At the HSE06 hybrid DFT level, Lu on Hf's site next to Si on Hf's site in monoclinic HfO2 (P21/c) (remark: some electrons of Lu_Hf–Si_Hf(-3) may be the host's own; some electrons of Si_Hf(-2) may be the host's own) shows a binding energy (positive if they attract) (Lu_Hf(-1) + Si_Hf(-2) → Lu_Hf–Si_Hf(-3)) of -0.17 eV.